Calculated properties

ZnSnH6 (Imma, No. 74) | PET-OMat-S (machine-learned potential) | formation energy: 0.31 eV per atom
Ga3AlO6 (R3, No. 146), ε_biax = +3% in the (0001) plane, all other strains zero | PET-OMAD-S (machine-learned potential) | energy relative to the unstrained cell: 27.13 meV/atom | mean in-plane stress, positive in tension: 14.43 GPa